DFT results

DFT-PBEsol predicts that a neutral interstitial H atom in trigonal C$_{3}$Ta$_{2}$Zr (space group No. 164) (simulation box of 24 atoms) has an electronic density of states near the Fermi level (within about 0.4 eV) of 0.293 states/eV per atom. PET-OMat-S (machine-learned potential) gives the (010) surface of Mg2CdHgTe4 (space group Cm) (11.7 Å film) a surface energy per unit area of 0.23 J/m^2.